DFT results

[r²SCAN+rVV10] cubic Os2HfSi (space group Fm-3m): V/N = 14.7 Å³ per atom
[HSE06 hybrid DFT] orthorhombic CaLaCu2O4 (space group Pmma): V/N = 14.8 Å³ per atom
[r2SCAN meta-GGA] monoclinic CsAgI2 (space group C2/c): V/N = 45.6 Å³ per atom
[r²SCAN+rVV10] ZnSnWSe5 (space group P1): V/N = 24.1 Å³ per atom
[r2SCAN meta-GGA] monoclinic Cu3GeO5 (space group P2/m): V/N = 10.2 Å³ per atom
[r2SCAN meta-GGA] orthorhombic Cu2AgSn (space group Pmmn): V/N = 15.7 Å³ per atom
[r²SCAN+rVV10] monoclinic GaNbMoO7 (space group P2_1), non-spin-polarized: V/N = 11.1 Å³ per atom
[r2SCAN meta-GGA] monoclinic CaY2HfSe6 (space group C2/c): V/N = 28.6 Å³ per atom
[r2SCAN meta-GGA] orthorhombic BaFe2S4 (space group Fddd): V/N = 25.0 Å³ per atom
[HSEsol] chalcopyrite ZnGeSb2: V/N = 27.7 Å³ per atom
[r2SCAN meta-GGA] rhombohedral InSi6 (space group R3): V/N = 23.0 Å³ per atom
[r2SCAN meta-GGA] trigonal Ir2Zn3Sn5 (space group P3): V/N = 21.7 Å³ per atom
[r2SCAN meta-GGA] monoclinic K3BaNb2As4 (space group Cm): V/N = 31.6 Å³ per atom
[r2SCAN meta-GGA] hexagonal ScZn2Ge2 (space group P6_3/mmc), non-spin-polarized: V/N = 18.9 Å³ per atom
[r2SCAN meta-GGA] tetragonal Pd2CoGe (space group I4/mmm): V/N = 13.9 Å³ per atom
[r²SCAN+rVV10] monoclinic Bi2SnO4 (space group P2_1): V/N = 17.4 Å³ per atom
[HSE06 hybrid DFT] triclinic Sr3La3Al3Ti2ReO18 (space group P1): V/N = 11.4 Å³ per atom
[r2SCAN meta-GGA] rhombohedral Sc2Co3Ru (space group R-3m), non-spin-polarized: V/N = 13.8 Å³ per atom
[r²SCAN+rVV10] monoclinic GeTaWS7 (space group P2/m): V/N = 20.7 Å³ per atom
[r2SCAN meta-GGA] tetragonal ThTiO4 (space group I4_1/a): V/N = 13.1 Å³ per atom
[r²SCAN+rVV10] monoclinic CuRu2OI6 (space group C2/m): V/N = 30.6 Å³ per atom
[DFT (PBEsol)] Sc10Ti13N27 (space group C2/m): V/N = 10.8 Å³ per atom
[r2SCAN meta-GGA] orthorhombic Ag2Zn2O5 (space group Pna2_1): V/N = 11.7 Å³ per atom
[r²SCAN+U] monoclinic MnFe2IrO6 (space group C2/m): V/N = 10.9 Å³ per atom